First-principles data

crystal & symmetry & functional & net moment [μB/atom] \\
\hline
LiMgGaF6 & P42nm & r2SCAN meta-GGA & 0.00 \\
K$_{3}$NiS$_{3}$ & C2/m & r2SCAN meta-GGA & 0.00 \\